Simulation summary

Cu₃Ag₂Rh (P3m1) by MACE-MPA-0 (machine-learned potential) => volume 14.6 Å³/atom